{"compound": "Cl on N's site beside Cl on N's site in free-standing monolayer h-BN", "method": "r2SCAN+rVV10", "remark": "not checked against measurements", "formation energy when neutral (from Cl2 gas and N2 gas) [eV]": 7.70}
{"compound": "gallium substituted on the Sn sublattice and paired with a neighbouring S vacancy in free-standing 1T-SnS2 monolayer", "method": "r2SCAN+rVV10", "remark": "not checked against measurements", "formation energy when neutral (from solid Ga, α-Sn and α-S) [eV]": 1.50}
{"compound": "an adatom of N on free-standing monolayer GaS", "method": "rev-vdW-DF2", "remark": "the same atoms are lower as another defect; not checked against measurements", "neutral defect formation energy referenced to N2 gas [eV]": 3.37}
{"compound": "Al substitutional at the Sn site of freestanding single-layer SnO", "method": "rev-vdW-DF2", "remark": "a lower bound, as the guest's own compounds aren't counted; not checked against measurements", "defect formation energy in the neutral charge state, Sn-rich limit, bulk fcc Al as the Al reservoir [eV]": -1.33, "defect formation energy in the neutral charge state, O-rich limit, bulk fcc Al as the Al reservoir [eV]": -3.95}
{"compound": "Si_Ge in free-standing puckered monolayer GeS", "method": "r2SCAN+rVV10", "remark": "a lower bound, as the guest's own compounds aren't counted; not checked against measurements", "formation energy of the neutral defect under Ge-rich conditions, with μ_Si referenced to diamond-structure Si [eV]": 0.30, "formation energy of the neutral defect under S-rich conditions, with μ_Si referenced to diamond-structure Si [eV]": -0.02}
{"compound": "extra Al atom on the surface of free-standing puckered monolayer GeSe", "method": "r2SCAN+rVV10", "remark": "the same atoms are lower as another defect; not checked against measurements", "neutral defect formation energy referenced to fcc Al [eV]": 1.73}
{"compound": "P_S defect in freestanding single-layer 2H-MoS2 at +2% biaxial strain", "method": "r2SCAN+rVV10", "remark": "not checked against measurements", "formation energy when neutral (from black P and α-S) [eV]": 1.91}
{"compound": "Ti on Se's site in free-standing monolayer InSe", "method": "r2SCAN+rVV10", "remark": "the same atoms are lower as another defect; not checked against measurements", "formation energy in charge state 0, referenced to the hcp Ti and solid Se elemental phases [eV]": 3.86}
{"compound": "Se_S adjacent to V_S in the same S plane, free-standing 2H-WS2 single layer", "method": "r2SCAN+rVV10", "remark": "a lower bound, as the guest's own compounds aren't counted; not checked against measurements", "E_form (neutral, W-rich, solid Se reservoir) [eV]": 0.99, "E_form (neutral, S-rich, solid Se reservoir) [eV]": 3.54}
{"compound": "OH substituting for Te in freestanding monolayer 2H-WTe2", "method": "rev-vdW-DF2", "remark": "the same atoms are lower as another defect; not checked against measurements", "formation energy when neutral (from O2 gas, H2 gas and solid Te) [eV]": -1.42}
{"compound": "zinc atom replacing selenium in a free-standing 2H-WSe2 monolayer", "method": "r2SCAN+rVV10", "remark": "not checked against measurements", "formation energy in charge state 0, referenced to the hcp Zn and solid Se elemental phases [eV]": 3.70}
{"compound": "silicon atom replacing sulfur in a free-standing 1T-ZrS2 monolayer", "method": "r2SCAN+rVV10", "remark": "depends on the cell's size; a carrier spreads over the cell; not checked against measurements", "formation energy when neutral (from diamond-structure Si and α-S) [eV]": 4.76}